Computed values

According to r2SCAN+rVV10, clean NiAl(110) with adsorbed WCl5 (coverage 1.08 per nm², intact) has a d_min(W_ads-Ni_surf) of 2.43 Å, a d_min(Cl_ads-Al_surf) of 2.32 Å and a largest Δd(W-Cl) on adsorption of 0.233 Å.